Calculated properties

r2SCAN+rVV10 run on a free-standing (011) film of 8 cation layers cut from polar orthorhombic (Pca21) HfO2, polar axis c, 1×2 cell, with 1 × (OH⁻ added on the positive face and H⁺ added on the negative face) per 74 Å² cell (remark: not checked against measurements; the bare film is only metastable; sensitive to the arrangement of H) finished: change in ionisation energy from the bare film (from the bulk band edge, mean of both faces) = 0.49 eV